Simulation summary

formula; space group; system; theory; remark; result
SrAgGaN; P4/nmm, No. 129; -; v2-sregTM; -; electronic density of states near the Fermi level (within about 0.2 eV) 0.258 states/eV per atom
HfAuCu4; F-43m, No. 216; -; mBEEF; -; electronic density of states near the Fermi level (within about 0.2 eV) 0.487 states/eV per atom
ScAuGe; P6_3mc, No. 186; -; PBEsol; -; electronic density of states near the Fermi level (within about 0.2 eV) 0.311 states/eV per atom
Sc2PBi; P6_3/mmc, No. 194; pressurized to 2 GPa; vdW-DF3-opt1; -; electronic density of states near the Fermi level (within about 0.2 eV) 0.619 states/eV per atom
AlB2; P6/mmm; +2.4% uniaxial strain along [11-20]; SCAN; -; "electronic density of states near the Fermi level (within about 0.2 eV) 0.124 states/eV per atom; energy difference ΔE with respect to the unstrained lattice 7.784 meV per atom; σ (uniaxial, tension positive) 12.71 GPa"
Ta2Se; P4/nmm, No. 129; +2% (001) biaxial strain; r2SCAN+D3(BJ); -; "electronic density of states near the Fermi level (within about 0.2 eV) 0.535 states/eV per atom; energy difference ΔE with respect to the unstrained lattice 16.05 meV per atom; average in-plane stress (σ_xx + σ_yy)/2 (tensile > 0) 6.898 GPa"
Pd5Ge2Si3; P4/mmm, No. 123; cell parameters taken from Ru5Ge2Si3; PBEsol; -; electronic density of states near the Fermi level (within about 0.2 eV) 0.294 states/eV per atom
BaAlIn3; I4mm; on the lattice of BaMgIn3; WC; -; electronic density of states near the Fermi level (within about 0.2 eV) 0.342 states/eV per atom
ε1-copper germanide; -; +3% (010) biaxial strain; PBEsol; -; "electronic density of states near the Fermi level (within about 0.2 eV) 0.281 states/eV per atom; average in-plane stress (σ_xx + σ_yy)/2 (tensile > 0) 5.748 GPa"
CaZnAl; P4/nmm, No. 129; -; vdW-DF-cx; -; electronic density of states near the Fermi level (within about 0.2 eV) 0.498 states/eV per atom
Ta2AlC MAX phase; -; -2.4% (10-10) biaxial strain; r2SCAN+SOC; -; "electronic density of states near the Fermi level (within about 0.2 eV) 0.300 states/eV per atom; energy difference ΔE with respect to the unstrained lattice 20.95 meV per atom; average in-plane stress (σ_xx + σ_yy)/2 (tensile > 0) -10.23 GPa"
CrIr5; Cmmm, No. 65; -; HSE06; -; "electronic density of states near the Fermi level (within about 0.2 eV) 0.575 states/eV per atom; spin polarization near the Fermi level 25.61 %; max. atomic spin moment m_s 2.964 μ_B"
tetrapalladium sulfide (Pd4S); P-42_1c, No. 114; +2% [110] uniaxial strain; LDA; -; electronic density of states near the Fermi level (within about 0.2 eV) 0.548 states/eV per atom
LaCu2GaGe; I4mm, No. 107; cell parameters taken from LaRh2GaGe; OFR2; -; electronic density of states near the Fermi level (within about 0.2 eV) 0.379 states/eV per atom
MgScTa; I4mm, No. 107; cell parameters taken from MgScZr; r2SCAN; -; "electronic density of states near the Fermi level (within about 0.2 eV) 0.847 states/eV per atom; ⟨v_F⟩ 3.194 10⁵ m/s; direction-averaged Drude plasma frequency 3.318 eV; intraband plasma energy for polarisation parallel to the basal plane 3.905 eV; intraband plasma energy for polarisation parallel to the c axis 1.589 eV; direction-averaged ρλ 16.58 10⁻¹⁶ Ω m²"
Y2AgSn; P4/mmm; -; revTPSS; -; "electronic density of states near the Fermi level (within about 0.2 eV) 0.965 states/eV per atom; ⟨v_F⟩ 2.684 10⁵ m/s"
phi-AgIn2; I4/mcm, No. 140; -3% (001) biaxial strain, out-of-plane dimension fixed; LDA; -; electronic density of states near the Fermi level (within about 0.2 eV) 0.370 states/eV per atom
Ge2SiC; P-4m2, No. 115; -; GFN1-xTB (tight binding); -; electronic density of states near the Fermi level (within about 0.2 eV) 0.094 states/eV per atom
Ni3InSn2; P6/mmm, No. 191; -; HSE06; doubtful; electronic density of states near the Fermi level (within about 0.2 eV) 0.220 states/eV per atom
Z phase (TaCrN); -; -1.5% (001) biaxial strain; PBEsol; -; "electronic density of states near the Fermi level (within about 0.2 eV) 0.328 states/eV per atom; energy difference ΔE with respect to the unstrained lattice 12.77 meV per atom; average in-plane stress (σ_xx + σ_yy)/2 (tensile > 0) -13.29 GPa"
Zn2Y; Fd-3m, No. 227; -; PBEsol; -; "electronic density of states near the Fermi level (within about 0.2 eV) 0.704 states/eV per atom; direction-averaged Drude plasma frequency 4.064 eV; direction-averaged ρλ 14.34 10⁻¹⁶ Ω m²"
Sc2HfAg; P4/mmm, No. 123; -; r2SCAN; -; "electronic density of states near the Fermi level (within about 0.2 eV) 1.064 states/eV per atom; ⟨v_F⟩ 2.740 10⁵ m/s"
Ta2CuAl5; P4/mmm, No. 123; -; PBEsol; -; "electronic density of states near the Fermi level (within about 0.2 eV) 0.523 states/eV per atom; G_VRH 85.26 GPa; E_VRH 212.9 GPa; c11 210.9 GPa; c12 139.9 GPa; c13 78.33 GPa"
TaNbAsBi; Pc, No. 7; -; OFR2; -; electronic density of states near the Fermi level (within about 0.2 eV) 0.225 states/eV per atom